Computed values

[RPBE//rev-vdW-DF2] the reaction Rh(acac)(CO)2* → Rh(CO)2* + acac* on Rh(211) precovered with 5.6 Al per nm², 1.78 nm² cell, acac: acetylacetonate (remark: it may split as it lands; the barrier may be too high, as the path starts above the reactants' lowest state; further bonds break past the saddle): activation barrier relative to the adsorbed reactant = 1.27 eV